First-principles data

Formula & Space group & Functional & Result \\
\hline
ThBaS$_3$ & Pnma, #62 & r²SCAN+rVV10 & size of the Th NMR quadrupolar coupling C$_Q$ 704 MHz; max. NQR freq. (Th) 187 MHz \\
Na2CrNpO6 & P21/c & r²SCAN+U & size of the Cr NMR quadrupolar coupling C$_Q$ 0.774 MHz; max. NQR freq. (Cr) 0.426 MHz \\